Simulation summary

When Sn$_4$Cu$_4$K$_5$Sb$_6$ in R-3m, #166 (without spin polarization) is calculated with r²SCAN, the formation energy is -0.33 eV per atom. We ran PBE on Sn$_2$Pd$_3$RhGd$_2$ in Pn-3m, #224 and found that its formation energy is -0.78 eV per atom. When Ca3S2Br2 in I4/mmm is calculated with vdW-DF-cx, the formation energy is -2.12 eV per atom. When FeSbO$_4$ (iron(III) antimonate) in P-42$_1$m, #113 is calculated with r²SCAN, the formation energy is -1.61 eV per atom. When Sr$_2$TeBr$_2$ in P-3m1, #164 is calculated with r²SCAN, the formation energy is -2.25 eV per atom. As measured, Cu3AsS4 (enargite, Pmn21) has a formation enthalpy of -179 kJ/mol (298.15 K). When Cu3AsS4 in I-42m is calculated with HSE06, the formation energy is -0.30 eV per atom. When Cu$_4$YGd in Imm2, #44 is calculated with r²SCAN, the formation energy is -0.22 eV per atom. We ran r²SCAN on K₂RuTaO₆ in P4/mmm and found that its formation energy is -2.14 eV per atom. We ran PBE on Pt$_2$La$_2$Sr in P4/mbm, #127 and found that its formation energy is -0.87 eV per atom. When FeONBr$_3$ in Cc, #9 is calculated with r²SCAN, the formation energy is -0.33 eV per atom. We ran r²SCAN+U on Co3(BO3)2 in C2 and found that its formation energy is -1.87 eV per atom. We ran r²SCAN+rVV10 on MnFeO$_4$H in P2, #3 and found that its formation energy is -1.72 eV per atom. We ran r²SCAN on RuRhGaGe2 in P-4c2 and found that its formation energy is -0.44 eV per atom. We ran r²SCAN on GdTa4C5 in R-3m and found that its formation energy is -0.63 eV per atom. When PtUGe in R3m, #160 is calculated with r²SCAN, the formation energy is -0.68 eV per atom. When V$_5$Ge$_3$C in P6$_3$/mcm, #193 is calculated with r²SCAN, the formation energy is -0.47 eV per atom.